Computed values

## rhombohedral ordered Cs$_{0.5}$Rb$_{0.5}$F (R$\bar{3}$m, no. 166)
HSE06@PBE results
computed band gap: 7.37 eV

## trigonal In$_{2}$GaP$_{2}$As (P3m1, no. 156)
HSE03 results
computed band gap: 0.63 eV

## cubic Ru$_{2}$FePb (Fm$\bar{3}$m, no. 225)
DFT-r2SCAN results
computed band gap: 0.00 eV

## TiO2, (110) film, about 12 Å thick, with S for the outermost O
DFT-r2SCAN results
computed band gap: 0.00 eV

## rhombohedral KBiO$_{3}$(11$\bar{2}$0) surface (R$\bar{3}$c, no. 167), 6.0 Å film
DFT-PBE results
computed band gap: 0.17 eV
measured: bulk KBiO3 (phase not stated): band gap = 2.04 eV

## MoSeTe (P-3m1), sheet, 2 layers
DFT-PBEsol results
computed band gap: 1.05 eV

## half-Heusler NbRuSb (F-43m), (110) surface, 6.6 Å film
DFT-PBE results
computed band gap: 0.00 eV

## ZrWC2 (P-6m2)
DFT-PBEsol results
computed band gap: 0.00 eV

## rhombohedral ordered Mg$_{0.2}$Cd$_{0.2}$Zn$_{0.6}$Se(11$\bar{2}$0) surface (R3m, no. 160), 8.2 Å film
DFT-HSE06 results
computed band gap: 2.98 eV

## monoclinic Ga$_{2}$Al$_{2}$N$_{3}$As(010) surface (Cm, no. 8), 6.8 Å film
DFT-PBEsol results
computed band gap: 1.34 eV

## NaSrPbLaTi4O12 (P-42m)
DFT-HSE06 results
computed band gap: 2.90 eV

## ilmenite-type ZnGeO$_{3}$ (R$\bar{3}$, no. 148)
MS2 results
computed band gap: 2.24 eV